First-principles data

[DFT-r2SCAN] Sc4Pd2NiZn (11-20) surface in #166, 11.5 Å thick: density of states within about 0.2 eV of the Fermi energy = 0.754 states/eV per atom
[DFT-HSE06] Zn25Cd2 in #12, dopants close together: density of states within about 0.4 eV of the Fermi energy = 0.176 states/eV per atom
[MS-B86bl] Ti3TaGa2C2 in #156 (remark: doubtful: it includes the strain energy of another functional's geometry): formation energy = -0.8 eV/atom
[HSE12s] WRhPt (110) surface in #44, 8.9 Å thick: calculated band gap E_g = 0.0 eV
[DFT-r2SCAN] BaAg2BSe4 in I-42m: formation energy = -0.7 eV/atom
[PET-OMat-S (machine-learned potential)] FeZn3 in #139: mean atomic volume = 13 Å3/atom
[PBEsol+DMFT] CrRuFeGe in #160, V_Ge (q = 0), calculated in a cell of 32 atoms: long-time d-shell moment in the paramagnet (maximum over sites) = 2.301 Bohr magnetons, maximum equal-time d-shell moment = 2.822 Bohr magnetons
[SevenNet-l3i5 (machine-learned potential)] CdZnSi2As4 in I-4, Ag substituting for Cd, 1 in 5: substitutional energy = 0.7 eV
[MACE-MPA-0 (machine-learned potential)] FeCo5Ga6 in Immm: bulk modulus B_0 = 170 GPa
[DFT-PBEsol] InAlTe3 in #9: electron effective mass = 0.25 m0
[DFT-PBEsol] CuGaOS in P21/c, (001) surface, 8.8 Å film: CBM depth below vacuum = 3.9 eV
[WC] NaFeAlH6 in P312, neutral O interstitial, 72-atom cell (remark: doubtful: the cell's symmetry or starting geometry may have kept it from a lower structure): largest single-site spin moment (m_max) = 0.325 Bohr magnetons
[MACE-MPA-0 (machine-learned potential)] UCuSb2 in P4/nmm, (101) surface, 11.7 Å film: E_surf = 0.8 J m-2
[MACE-MPA-0 (machine-learned potential)] TiSi4C5 in Cm, neutral Si vacancy (site 4 of 4), 30-atom cell, from the pure elements: energy of formation = 5.9 eV
[DFT-HSE06] RhSn2 (101) surface in #140, 6.4 Å thick: density of states within about 0.2 eV of the Fermi energy = 0.316 states/eV per atom
[PET-MAD-S 1.6 (machine-learned potential)] BaAg2GeSe4 in #23, As_Se, sublattice concentration 1/16: substitutional energy = 1.4 eV
[TM] Mo4Cr3 in P6/mmm, neutral Mo vacancy (14-fold site), 28-atom cell: density of states within about 0.4 eV of the Fermi energy = 0.985 states/eV per atom
[DFT-r2SCAN] Zr4NbCN4 in #160, V_Zr (q = 0) (site 4 of 4), vs. pure elements, 30 atoms/cell: energy of formation = 5.0 eV
[HSE03] Sc5Hf3N8 in #166: density of states within about 0.4 eV of the Fermi energy = 0.168 states/eV per atom
[vdW-DF] Nb6WZn in #139: density of states within about 0.4 eV of the Fermi energy = 1.009 states/eV per atom
[DFT-r2SCAN] Ba2LaRuO6 in #2, Cl_O (site 1 of 3), sublattice concentration 1/24 (remark: not the ground state): a-axis lattice constant = 6.158 angstrom, cell length b = 6.134 angstrom, lattice parameter c = 6.060 angstrom, average distance from the dopant site to its nearest neighbor = 2.399 angstrom, ΔV_atom/V_atom = 1.811 %
[DFT-PBEsol] RbZnP in #194: elastic stiffness constant C13 = 10.27 GPa, elastic stiffness constant C33 = 57.22 GPa, elastic stiffness constant C44 = 17.06 GPa, VRH Poisson's ratio = 0.218, v_L (polycrystal) = 4.401 km s⁻¹, transverse elastic wave velocity in the polycrystal = 2.642 km s⁻¹
[DFT-r2SCAN] Y3Ag2Al7 in #12, Pb_Al (6-fold site), sublattice concentration 1/21: substitutional energy = 1.2 eV
[DFT (LDA)] SnTe3 (001) surface in #129, 12.9 Å thick: work function = 5.2 eV
[DFT-PBEsol] Pt4NiAg (101) surface in #123, 8.0 Å thick: magnetization M = 0.3 μB/atom
[DFT-HSE06] Fe2Pd8Au in C2/m, (100) surface, 13.2 Å film: work function = 4.4 eV
[AM05] Ca2Zn3GaGe4 in #115: density of states within about 0.4 eV of the Fermi energy = 0.244 states/eV per atom
[r2SCAN+SOC] SrLaGa2 (010) surface in #11, 10.8 Å thick (remark: doubtful: it includes the strain energy of another functional's geometry): E_surf = 0.9 J m-2
[DFT (LDA)] In7GaAs6Sb2 in Pm, Hg substituting for In (site 4 of 7), 7.14% Hg: calculated highest occupied to lowest unoccupied eigenvalue gap = 0.000 eV
[r2SCAN+rVV10] CaCoSi (100) surface in #129, 5.8 Å thick: E_surf = 1.5 J m-2
[AM05] Co2ZrSi2 in #139: density of states within about 0.4 eV of the Fermi energy = 0.570 states/eV per atom
[DFT-r2SCAN] Zr2N2O in #139, Zr_i (q = 0), vs. pure elements, 25 atoms/cell: energy of formation = 1.9 eV